DFT results

optB88-vdW//rev-vdW-DF2 gives the bond scission of adsorbed NCCHO that gives CHCN* and O* on copper (111) (remark: not checked against measurements) a reaction energy (each species adsorbed separately) of 0.05 eV.
r2SCAN gives an O atom (bonded to 3 In; 3.77 Å from the defect) at interstitial H (charge +1; as a hydroxyl; nearest metals Zn at 2.2 Å, Ga at 2.4 Å, Zn at 2.4 Å, In at 2.6 Å and In at 2.8 Å) in amorphous phase of In-Ga-Zn-O with 2:1:1 cation stoichiometry (remark: not checked against measurements; a learned potential made the glass; without the cell's charged background, about 0.2 eV higher per unit of positive charge; with the core hole its sign may differ) an initial-state O 1s binding-energy shift (relative to its element's mean in the defect-free film) of -0.36 eV and an initial-state O 1s binding-energy shift (relative to the same atom without the defect) of 0.19 eV.
r2SCAN on HSE06 geometries predicts that an In vacancy defect in InGaZnO4 [No. 10] (Ga and Zn ordered in rows, charge -1, spin 1, on the In site with 6 O at a mean 2.19 Å, about C2h symmetry, nucleus: Ga with 5 O at 1.87 to 2.17 Å, 4.8 Å from the atom with the most spin, mean of 4 alike) (remark: this charge is never the stable one; the isotropic part lacks core polarization; in a test radical the isotropic part was over 25% off the all-electron value) has an isotropic ⁶⁹Ga hyperfine coupling a of -3.76 MHz and an axial ⁶⁹Ga hyperfine coupling b (A∥ = a + 2b) of 0.15 MHz.
HSE06-D3(BJ)//r2SCAN+rVV10 gives the reaction H* + H* → H2(g) (recombinative desorption) at the two atoms of one dimer (Si-H and Si-H) on H-covered Si(001)-2×1, with one As atom just under the site (2.36 nm² simulation cell) (remark: r2SCAN+rVV10 missed its lab check on barriers; its electronic state is in doubt) an activation barrier of 2.30 eV and a reverse barrier (from the adsorbed products) of 1.14 eV.
HSE06 (relaxed in HSE06) gives O_i in a-In-Ga-Zn-O (In:Ga:Zn = 1:3:6) (site whose q = 0 optimized structure is a peroxide, cation distances 1.92 Å (Ga) and 2.23 Å (Zn) for one O, 1.92 and 1.94 Å (both Ga) for the other) (remark: a learned potential made the glass; not checked against measurements, and a related check on crystals missed; one site in one model) a transition level above valence band (0/-2) of 1.50 eV.
r2SCAN + Landauer transport predicts that an H atom in an interstitial site of the asymmetric 70° (10 -6 -4 1)/(8 -6 -2 -9) GB in hcp Ru (number 1 of 112 candidate sites, most stable first, ranked by a machine-learned force field, solute areal density 0.99 nm⁻²) (remark: this method missed its lab check on pure metals' clean boundaries) has a specific resistance added to the clean boundary's of 0.009 fΩ m², a specific resistance of 0.769 fΩ m², a mean electron reflection probability (incident from the (10 -6 -4 1) grain) of 51.9 %, a mean electron reflection probability (incident from the (8 -6 -2 -9) grain) of 57.7 % and a Landauer conductance per area of 0.7129 ×10¹⁵ S/m².
B2GP-PLYP-D3(BJ)//ωB97X-D3(BJ) gives gaseous RhCp(PF3) (name: (cyclopentadienyl)(trifluorophosphine)rhodium) (remark: not checked against measurements; a ground state's spin is unsure) a vertical ionization energy of 7.18 eV, an adiabatic ionization energy of 6.90 eV, a vertical electron affinity of 1.41 eV and an adiabatic electron affinity of 1.82 eV.
HSE06 predicts that a Ta dopant on a Ti site in Pb2ZrTiO6 [No. 160] (μi = μi(pure element) for every species) (remark: a hybrid suits this metal reservoir poorly; not checked against measurements) has a formation energy with Fermi level in mid gap of -0.31 eV, a most stable charge with Fermi level in mid gap of 1 e and a formation energy with Fermi level at valence band top (charge +1) of -2.27 eV.
r2SCAN gives Al vacancy in Al2Sc [Fd-3m] (remark: this method missed its lab check on diffusion in compounds) a migration barrier of 0.62 eV and an activation energy of diffusion, formation plus migration (stoichiometric crystal at 300 °C) of 2.23 eV.
PBEsol gives a 4-atom Co cluster on bare β-Mo2N(001) (energetically best mounded or standing shape) a shortest Co-Co distance within the cluster of 2.22 Å, a shortest distance to a surface N atom of 1.86 Å, a net Bader charge on the cluster of -0.15 e, a net Hirshfeld spin moment on the cluster of 5.3 μB and an adhesion energy against the free cluster frozen in this shape (positive if bound) of 9.12 eV.
r2SCAN with semicore states gives an O atom (bonded to 1 Ga and 3 Zn at 1.84 to 2.14 Å) in a-GaZnO (Ga:Zn = 1:1) (no defects, quench #2) (remark: such values missed their lab check; a learned potential made the glass) a quadrupole coupling C_Q of ¹⁷O of 2.49 MHz.
r2SCAN gives an In atom (neighbours O at 2.11, 2.15, 2.20, 2.31 and 2.63 Å; H at 1.75 Å; nearest metal Ga at 3.10 Å; 1.75 Å from the defect) at interstitial H (charge -1; as H on metal; nearest metals In at 1.8 Å, In at 2.0 Å, Ga at 2.8 Å, In at 3.0 Å and In at 3.6 Å) in a-InGaO (In:Ga = 1:2) (remark: not checked against measurements; a learned potential made the glass; usually not the lowest form at this charge; includes a lasting rearrangement of the glass; without the cell's charged background, about 0.2 eV higher per unit of positive charge; with the core hole its sign may differ) an initial-state In 1s binding-energy shift (relative to its element's mean in the defect-free film) of 0.18 eV and an initial-state In 1s binding-energy shift (relative to the same atom without the defect) of -0.19 eV.
optB88-vdW//rev-vdW-DF2 gives the reaction Rh(C2H4)2(acac)(g) → Rh(s) + 7/2 C2H4(g) + 2 CO(g) + 1/2 H2(g) (acac: acetylacetonate) (remark: this method missed its lab check, putting depositions too far uphill) an electronic reaction energy of 3.53 eV, a reaction free energy with each gas at 1 bar (200 °C) of -0.63 eV, a reaction free energy with each gas at 1 bar (300 °C) of -1.40 eV and a reaction free energy with each gas at 1 bar (400 °C) of -2.16 eV.
harmonic free energies on rev-vdW-DF2 gives atomic N adlayer on Co(0001) (periodic surface cell of 0.85 square nanometres) (remark: not checked against measurements; rough, and ignores reactions) an equilibrium coverage (200 °C, under 10 Pa of N2) of 0.0 per nm², an equilibrium coverage (300 °C, under 10 Pa of N2) of 0.0 per nm² and an equilibrium coverage (400 °C, under 10 Pa of N2) of 0.0 per nm².
HSE06 gives Pb on Ga's site in wurtzite GaN [P63mc] (in its lowest form at each charge) (remark: not checked against measurements) a lowest principal value of the elastic dipole (positive if it expands the crystal) (charge -1, Fermi level at the valence band top) of 19.1 eV, a middle principal value of the elastic dipole (positive if it expands the crystal) (charge -1, Fermi level at the valence band top) of 19.1 eV and a highest principal value of the elastic dipole (positive if it expands the crystal) (charge -1, Fermi level at the valence band top) of 23.4 eV.
r2SCAN+rVV10 predicts that the reaction Zr-O + H2O → Zr-OH + H-O of one molecule with one Zr-O bond in ZrSiO4 glass (single reaction site picked for a low TS: breaking bond 2.09 Å, first shell of attacked Zr 5 O, first shell of leaving O 3 Zr, angles to the bond at leaving atom 98° and 149°) (remark: this method missed its lab check on reaction energies; a learned potential made the glass; other bonds change too; the search is unsure in glasses with a metal; the attacked bond doesn't fully break) has a free energy of reaction (each gas at 1 bar, 25 °C) of -0.76 eV, a free energy of reaction (each gas at 1 bar, 400 °C) of -0.12 eV and a free energy of reaction (each gas at 1 bar, 900 °C) of 0.71 eV.
RPBE//r2SCAN+rVV10 gives the removal of one surface atom as NO(g) on initially bare TiN(100) with 11.2 N per 100 Å² replaced by O (in-plane supercell area: 0.71 nm2) (remark: not checked against measurements; an upper bound; the slab may be too thin) a removal energy (at the easiest site found, with any ligands taken from the surface) of 8.12 eV.
PBEsol on r2SCAN+rVV10 geometries gives Zr-for-Hf substitution at the (010)-plane 180° ferroelectric domain wall in o-phase (Pca2_1) Hf0.5Zr0.5O2 (with the tetragonal pattern kept and the polar layers in register, cations ordered in planes that alternate along c, at -2% biaxial strain across the polar axis, charge 0, defect at (0, 0, 0) of the non-polar parent's cell, one defect per 53 Å² of wall) (remark: not checked against measurements) a binding energy to the wall (positive if they attract) of 0.066 eV and a size of its energy difference between the two domains of 0.000 eV.
r2SCAN+rVV10 predicts that a suspended 6-cation-layer-thick TiO2 membrane cut parallel to the (001) plane of anatase (I41/amd) ((2×2) cell, 6 H2O(ads)/57 Å² on each side) (remark: not checked against measurements; some molecules are loosely bound and turn easily; sensitive to the arrangement of H; the k-mesh can miss a band edge) has an ionisation energy (face with the higher vacuum level) of 6.20 eV, an ionisation energy (face with the lower vacuum level) of 6.13 eV, an electron affinity (face with the higher vacuum level) of 3.74 eV, an electron affinity (face with the lower vacuum level) of 3.67 eV and a calculated band gap (counting any surface states) of 2.46 eV.
RPBE//r2SCAN+rVV10 gives the reaction 1/2 Cl2(g) → Cl(surface) on Cl-covered Si(100) at 10.2 Cl atoms/nm², starting from the clean p(2×2) buckled-dimer surface (in-plane supercell area: 1.18 nm2) (remark: r2SCAN+rVV10 missed its lab check on metals; a rebuilt layer, which a real surface needn't reach) a mean reaction energy (from zero up to this coverage) of -1.88 eV and a mean reaction energy (from 8.5 per nm² up to this coverage) of -1.33 eV.
HSE06 (partly with r2SCAN force constants) + T-matrix and Boltzmann transport gives a vanadium dopant on an In site in bixbyite In2O3 (In position of site symmetry C2, defect charge +2, defect density 1E20/cm³, electron-phonon scattering not included) (remark: the same calculation in r2SCAN missed its lab check on dopants that give free carriers; the defect's scattering is probably a little low) a mean phonon-defect scattering rate (0.5 THz) of 0.070 ns⁻¹, a mean phonon-defect scattering rate (1 THz) of 1.1 ns⁻¹, a mean phonon-defect scattering rate (1.5 THz) of 5.3 ns⁻¹, a mean phonon-defect scattering rate (2 THz) of 19 ns⁻¹, a mean phonon-defect scattering rate (3 THz) of 130 ns⁻¹ and a mean phonon-defect scattering rate (4 THz) of 120 ns⁻¹.
PBEsol with a finer k-mesh on r2SCAN+rVV10 geometries gives a zero-bias MIM junction of FE ZrO2(001) (Pca2_1) with Nb(110) on both sides (ferroelectric thickness 8 cation layers, mismatch strain applied to the bcc Nb metal, abrupt junctions, one domain, P referred to centrosymmetric cubic fluorite) (remark: the same calculation in HSE06 missed its lab check) an electron barrier (interface that the polarization points away from) of 0.82 eV, an electron barrier (interface that the polarization points toward) of 0.57 eV, a hole barrier (interface that the polarization points away from) of 3.05 eV and a hole barrier (interface that the polarization points toward) of 3.29 eV.
HISS gives a Si monovacancy in the vicinity of the Si0.75Ge0.25(001)/SiO2 interface with Si0.75Ge0.25 biaxially strained to the Si lattice parameter (4.8 Å from interface 2 on the Si0.75Ge0.25 side, at a site with 1 Ge and 3 Si nearest neighbours) (remark: one site in one model; one charge is only metastable; a nearby site is lower; a lower state of another sort isn't counted; includes a wider rearrangement of the stack; the same calculation in HSE06 missed its lab check) a transition level above valence band of Si0.75Ge0.25 (-1/-2) of 1.29 eV.
binary-encounter-Bethe (BEB) theory on Hartree-Fock orbitals with an ωB97M-V threshold predicts that gaseous InCl2(SMe) (name: dichloro(methanethiolato)indium) (remark: not checked against measurements) has a total electron-impact ionization cross section at 70 eV of 15.8 Å², a total electron-impact ionization cross section at 100 eV of 15.3 Å², a total electron-impact ionization cross section at 200 eV of 12.1 Å², a total electron-impact ionization cross section at 500 eV of 7.11 Å² and a total electron-impact ionization cross section at 1000 eV of 4.33 Å².